First-principles data

With DFT (r2SCAN), we obtain for C diffusion along the coincidence interface of Rh(111) with β-Si3N4(0001) (matched at 25:3 surface cells, rotated by 30°, Si3N4 strained by 2% and 2%) (remark: this method missed its lab check; an idealized interface) a C interstitial migration barrier along [-101] of 1.55 eV and a C interstitial migration barrier along [1-21] of 1.55 eV.
With transition-state theory on r²SCAN+rVV10, we obtain for the reaction [C7H17NO2Si]H* + Ru(EtCp)2 → [C7H17NO2Si]Ru(EtCp)* + EtCpH (Ru(EtCp)2 = bis(ethylcyclopentadienyl)ruthenium) at a full inhibitor layer of (3-aminopropyl)triethoxysilane (bound by APTES + H* → SiC7H18NO2* + C2H6O; 1.4 per nm²) on amorphous SiO2 with 4.1 OH per nm² (1.45 nm² cell, gas at 10 Pa) (remark: not checked against measurements; an unconfirmed saddle; one patch of a glass that a learned potential made; the separated products may be too high; the slab has a lower form; with estimated vibrations) a lg(r_net / s⁻¹) per site, competing pathways excluded, T = 150 °C of -28.6, a lg(r_net / s⁻¹) per site, competing pathways excluded, T = 250 °C of -22.9 and a lg(r_net / s⁻¹) per site, competing pathways excluded, T = 350 °C of -19.0.
With hybrid DFT (HSE06), we obtain for the Ti_Mo-V_Te defect pair in a free-standing 2H-MoTe2 monolayer (remark: a charge is only barely stable; such values missed their lab check) a (+/0) charge transition level above the VBM of 0.02 eV, a (+/0) charge transition level below the CBM of 1.55 eV and a vacuum-referenced (+1/0) charge transition level of -5.19 eV.
With RPBE//rev-vdW-DF2, we obtain for *CH2C(O)CHC(CH2)O → *CH2C(O)CHC(CH)O + *H on CO*-precovered Ru(0001), 3.9 CO* nm⁻² (1.02 nm² cell) (remark: not checked against measurements) a reaction energy at infinite separation of the adsorbed species of 0.23 eV.